{"compound": "Na2O3Ti", "space_group": "C2/c, #15", "system": "gap: G0W0", "method": "the Bethe-Salpeter equation (on r²SCAN's bands)", "Bethe-Salpeter binding energy E_b of the first singlet exciton [eV]": 2.065, "splitting between the lowest singlet and the lowest bright exciton [meV]": 170, "splitting between the lowest singlet and the first non-dark singlet [meV]": 34, "total oscillator strength density of the lowest-lying bright exciton [per nm³]": 0.46, "first bright exciton's oscillator strength in its most strongly absorbed polarisation [per nm³]": 1.4, "ΔE_ST [meV]": 76.5}
{"compound": "F5H4Na9", "space_group": "Pmmn, #59", "method": "the Bethe-Salpeter equation (on r²SCAN's bands)", "Bethe-Salpeter binding energy E_b of the first singlet exciton [eV]": 0.944, "splitting between the lowest singlet and the lowest bright exciton [meV]": 0.000, "splitting between the lowest singlet and the first non-dark singlet [meV]": 0.000, "total oscillator strength density of the lowest-lying bright exciton [per nm³]": 4.55, "first bright exciton's oscillator strength in its most strongly absorbed polarisation [per nm³]": 13.6, "ΔE_ST [meV]": 447.6}
{"compound": "F6I3Ta", "space_group": "P1, #1", "method": "the Bethe-Salpeter equation (on r²SCAN's bands)", "Bethe-Salpeter binding energy E_b of the first singlet exciton [eV]": 1.797, "splitting between the lowest singlet and the lowest bright exciton [meV]": 555, "total oscillator strength density of the lowest-lying bright exciton [per nm³]": 0.16, "first bright exciton's oscillator strength in its most strongly absorbed polarisation [per nm³]": 0.5, "ΔE_ST [meV]": 553.8}
{"compound": "Li4O3Zn", "space_group": "Pmn21, #31", "method": "the Bethe-Salpeter equation (on r²SCAN's bands)", "Bethe-Salpeter binding energy E_b of the first singlet exciton [eV]": 0.917, "splitting between the lowest singlet and the lowest bright exciton [meV]": 0.000, "total oscillator strength density of the lowest-lying bright exciton [per nm³]": 0.78, "first bright exciton's oscillator strength in its most strongly absorbed polarisation [per nm³]": 2.4, "ΔE_ST [meV]": 128.8}
{"compound": "GeOF2", "space_group": "Cc", "method": "the Bethe-Salpeter equation (on r²SCAN's bands)", "Bethe-Salpeter binding energy E_b of the first singlet exciton [eV]": 1.071, "splitting between the lowest singlet and the lowest bright exciton [meV]": 0.000, "total oscillator strength density of the lowest-lying bright exciton [per nm³]": 0.13, "ΔE_ST [meV]": 313.9}
{"compound": "MoO4Pd", "space_group": "P42/m, #84", "method": "the Bethe-Salpeter equation (on r²SCAN's bands)", "Bethe-Salpeter binding energy E_b of the first singlet exciton [eV]": 1.078, "splitting between the lowest singlet and the lowest bright exciton [meV]": 907, "total oscillator strength density of the lowest-lying bright exciton [per nm³]": 0.16, "first bright exciton's oscillator strength in its most strongly absorbed polarisation [per nm³]": 0.5, "ΔE_ST [meV]": 462.9}
{"compound": "ClF3N2O4", "space_group": "Pm, #6", "method": "the Bethe-Salpeter equation (on r²SCAN's bands)", "Bethe-Salpeter binding energy E_b of the first singlet exciton [eV]": 5.738, "splitting between the lowest singlet and the lowest bright exciton [meV]": 3286, "total oscillator strength density of the lowest-lying bright exciton [per nm³]": 0.13, "first bright exciton's oscillator strength in its most strongly absorbed polarisation [per nm³]": 0.4, "ΔE_ST [meV]": 1199.5}
{"compound": "Cs2CeCl6", "space_group": "P-3m1", "method": "the Bethe-Salpeter equation (on r²SCAN's bands)", "Bethe-Salpeter binding energy E_b of the first singlet exciton [eV]": 1.884, "splitting between the lowest singlet and the lowest bright exciton [meV]": 314, "total oscillator strength density of the lowest-lying bright exciton [per nm³]": 0.14, "ΔE_ST [meV]": 2.6}
{"compound": "ordered Sn0.5Ge0.5F2", "space_group": "P2/c, #13", "method": "the Bethe-Salpeter equation (on r²SCAN's bands)", "Bethe-Salpeter binding energy E_b of the first singlet exciton [eV]": 0.795, "splitting between the lowest singlet and the lowest bright exciton [meV]": 0.000, "splitting between the lowest singlet and the first non-dark singlet [meV]": 0.000, "total oscillator strength density of the lowest-lying bright exciton [per nm³]": 2.90, "first bright exciton's oscillator strength in its most strongly absorbed polarisation [per nm³]": 8.7, "ΔE_ST [meV]": 942.1}
{"compound": "Cs2FH2N", "space_group": "Cm, #8", "method": "the Bethe-Salpeter equation (on r²SCAN's bands)", "Bethe-Salpeter binding energy E_b of the first singlet exciton [eV]": 1.263, "splitting between the lowest singlet and the lowest bright exciton [meV]": 0.000, "total oscillator strength density of the lowest-lying bright exciton [per nm³]": 0.30, "first bright exciton's oscillator strength in its most strongly absorbed polarisation [per nm³]": 0.9, "ΔE_ST [meV]": 379.5}
{"compound": "BaHI", "space_group": "P4/nmm, #129", "method": "the Bethe-Salpeter equation (on r²SCAN's bands)", "Bethe-Salpeter binding energy E_b of the first singlet exciton [eV]": 0.284, "ΔE_ST [meV]": 20.6}
{"compound": "BaF4Sn", "space_group": "P4/nmm, #129", "method": "the Bethe-Salpeter equation (on r²SCAN's bands)", "Bethe-Salpeter binding energy E_b of the first singlet exciton [eV]": 0.938, "splitting between the lowest singlet and the lowest bright exciton [meV]": 0.000, "total oscillator strength density of the lowest-lying bright exciton [per nm³]": 6.46, "first bright exciton's oscillator strength in its most strongly absorbed polarisation [per nm³]": 9.7, "ΔE_ST [meV]": 594.6}